DFT results

| Compound | Symmetry | Case | Method | Remark | ΔE_f [eV] |
|---|---|---|---|---|---|
| intermetallic ScHfMo4 | F-43m, no. 216 | neutral molybdenum-on-hafnium antisite defect (Mo(Hf)), 24-atom host supercell, chemical potentials taken from the elemental phases | r²SCAN+D3(BJ)-ATM+SOC | - | 1.14 |
| Sc4Ga2CN | P-3m1, no. 164 | neutral hydrogen interstitial defect (H(i)), 32-atom host supercell, chemical potentials taken from the elemental phases | vdW-DF2 | doubtful: it includes the strain energy of another functional's geometry | -0.13 |
| intermetallic La2Ni4InGa3 | P-4m2, no. 115 | neutral native lanthanum interstitial (La(i)), 30-atom host supercell, chemical potentials taken from the elemental phases | DFT (r2SCAN) | - | 2.35 |
| intermetallic TiMn4Sn | F-43m, no. 216 | neutral vacant titanium site (Vac(Ti)), 24-atom host supercell, chemical potentials taken from the elemental phases | DFT (PBEsol) | - | 4.05 |
| Sr4BiBr5 | C2/m | neutral Br vacancy (site 2 of 3), 30-atom cell, from the pure elements | MACE-MPA-0 (machine-learned potential) | - | 3.81 |
| intermetallic Ca2Au3Zn6 | P31m, no. 157 | neutral vacant calcium site (Vac(Ca)), 33-atom host supercell, chemical potentials taken from the elemental phases | SOGGA | doubtful: it includes the strain energy of another functional's geometry | 3.45 |
| Ca2SnGeSe4 | P2/m, no. 10 | neutral vacant germanium site (Vac(Ge)), 32-atom host supercell, chemical potentials taken from the elemental phases | hybrid DFT (HSE06) | doubtful: it includes the strain energy of another functional's geometry | 1.23 |
| intermetallic NbMo11Al4 | I-42m, no. 121 | neutral vacant molybdenum site (Vac(Mo)) (site 3 of 3), 32-atom host supercell, chemical potentials taken from the elemental phases | DFT (r2SCAN) | - | 3.81 |
| magnesium manganese nitride (Mg3MnN3) | P3, no. 143 | neutral manganese-on-magnesium antisite defect (Mn(Mg)), 42-atom host supercell, chemical potentials taken from the elemental phases | hybrid DFT (HSE06) | doubtful: it includes the strain energy of another functional's geometry | 0.92 |
| intermetallic Pd2Ag5 | C2/m, no. 12 | neutral vacant silver site (Vac(Ag)) (site 3 of 3), 28-site supercell, μ_Ag at the Ag-rich limit | DFT (PBEsol) | - | 1.28 |
| niobium iron phosphide (Nb4FeP) | P4/mcc, no. 124 | neutral phosphorus-on-iron antisite defect (P(Fe)), 24-atom host supercell, chemical potentials taken from the elemental phases | PET-OMat-S (machine-learned potential) | - | -2.34 |
| tantalum niobium nitride (TaNbN2) | P-62m, no. 189 | neutral vacant nitrogen site (Vac(N)), 36-atom host supercell, chemical potentials taken from the elemental phases | PET-OMat-S (machine-learned potential) | - | 3.78 |
| Ga5AlP3As3 | P3m1, no. 156 | neutral vacant arsenic site (Vac(As)) (site 1 of 3), 36-atom host supercell, chemical potentials taken from the elemental phases | DFT (PBEsol) | doubtful | 3.14 |
| plutonium silicide (PuSi2) | P6/mmm, no. 191 | neutral vacant silicon site (Vac(Si)), 36-site supercell, μ_Pu at the Pu-rich limit | DFT (PBEsol) | not the ground state | -0.01 |
| NbRu3Ge2 | P4/mmm | neutral Ge vacancy, 24-atom cell, from the pure elements | DFT (r2SCAN) | - | 1.37 |
| scandium aluminum nitride (ScAl2N3) | P3m1, no. 156 | neutral vacant aluminum site (Vac(Al)) (site 2 of 4), 48-atom host supercell, chemical potentials taken from the elemental phases | SevenNet-0 (machine-learned potential) | - | 8.38 |
| ZnInGaSe3Te | P1 | neutral In interstitial, 35-atom cell, from the pure elements | mBEEF | doubtful: it includes the strain energy of another functional's geometry | 2.50 |
| intermetallic CaLa3Pt2 | Pmc21, no. 26 | neutral lanthanum-on-calcium antisite defect (La(Ca)), 24-atom host supercell, chemical potentials taken from the elemental phases | DFT (r2SCAN) | - | -0.16 |
| MgAu2ZnAl | P3m1 | neutral Al-on-Mg antisite, 30-atom cell, from the pure elements | WC | doubtful: it includes the strain energy of another functional's geometry | 0.38 |
| tantalum iron phosphide (Ta4FeP) | P4/mcc, no. 124 | neutral vacant iron site (Vac(Fe)), 24-atom host supercell, chemical potentials taken from the elemental phases | DFT (r2SCAN) | - | 2.25 |
| SrSnP2O8 | P-3 | neutral Cu interstitial, 36-atom cell, from the pure elements | optB86b-vdW | doubtful: it includes the strain energy of another functional's geometry | 2.96 |
| Hg2Zn3S3Se2 | R3m | neutral Zn vacancy (site 1 of 3), 40-atom cell, from the pure elements | hybrid DFT (HSE06) | doubtful: it includes the strain energy of another functional's geometry | 3.47 |
| Cd4Hg2Se5Te | Cm, no. 8 | neutral vacant mercury site (Vac(Hg)) (next to 3 Se and 1 Te), 36-atom host supercell, chemical potentials taken from the elemental phases | MACE-MPA-0 (machine-learned potential) | - | 0.96 |
| NbW3S3Se5 | Pm, no. 6 | neutral vacant sulfur site (Vac(S)) (site 2 of 3), 24-atom host supercell, chemical potentials taken from the elemental phases | hybrid DFT (HSE06) | doubtful: it includes the strain energy of another functional's geometry | 3.62 |
| PdAu6 | P4/mmm | neutral Pd interstitial, 28-atom cell, Au-rich | hybrid DFT (HSE06) | doubtful: it includes the strain energy of another functional's geometry | -0.83 |
| rubidium cobalt nickel sulfide (Rb2CoNi2S4) | Fmmm, no. 69 | neutral vacant cobalt site (Vac(Co)), 36-atom host supercell, chemical potentials taken from the elemental phases | r²SCAN+rVV10 | - | 1.74 |
| intermetallic YFe4Ni8 | C2/m, no. 12 | neutral vacant nickel site (Vac(Ni)) (10-fold site), 26-atom host supercell, chemical potentials taken from the elemental phases | DFT (PBEsol) | doubtful: it relaxed to a cell whose proportions differ from the given one's by over 8% | 1.60 |
| intermetallic AgCu4Sn | F-43m, no. 216 | neutral vacant copper site (Vac(Cu)), 24-atom host supercell, chemical potentials taken from the elemental phases | DFT (LDA) | doubtful: it includes the strain energy of another functional's geometry | 1.11 |
| intermetallic Ti2Pt | I4/mmm, no. 139 | neutral nitrogen interstitial defect (N(i)), 27-atom host supercell, chemical potentials taken from the elemental phases | SOGGA | doubtful: it includes the strain energy of another functional's geometry | -2.32 |
| NiSe2V2O10 | P-1 | neutral Ni interstitial, 30-atom cell, from the pure elements | DFT (r2SCAN) | - | 0.39 |
| yttrium rhodium silicide (YRh4Si2) | P42/mnm, no. 136 | neutral vacant yttrium site (Vac(Y)), 28-atom host supercell, chemical potentials taken from the elemental phases | DFT (r2SCAN) | - | 4.84 |
| CaPd2GeSi | P4/nmm, no. 129 | neutral vacant calcium site (Vac(Ca)), 30-atom host supercell, chemical potentials taken from the elemental phases | DFT (PBEsol) | - | 3.53 |